{"formula": "ordered AlSe0.5S0.5", "case": "2D form", "xc": "DFT (PBEsol)", "remark": "doubtful", "electron affinity [eV]": 4.08}
{"formula": "NbReS2Te2", "case": "2D form", "xc": "r2SCAN meta-GGA", "remark": "doubtful", "electron affinity [eV]": 3.56}
{"formula": "HfSe2", "case": "2D form, lattice parameters set to HfS2 values", "xc": "r2SCAN meta-GGA", "electron affinity [eV]": 5.01}
{"formula": "Sb2S3", "case": "2D form", "xc": "DFT (PBEsol)", "electron affinity [eV]": 4.25}
{"formula": "MoSSe", "case": "sheet", "xc": "HSE06 hybrid DFT", "remark": "doubtful", "electron affinity [eV]": 3.43}
{"formula": "ordered PtS0.5Se1.5", "case": "2D form, +2.4% equibiaxial in-plane strain", "xc": "DFT (PBE)", "remark": "doubtful", "electron affinity [eV]": 4.72}
{"formula": "ordered Hg0.5Zn0.5Cl2", "case": "2D form", "xc": "LAK", "electron affinity [eV]": 4.52}
{"formula": "SnHgS2", "case": "2D form", "xc": "r2SCAN meta-GGA", "remark": "doubtful", "electron affinity [eV]": 4.65}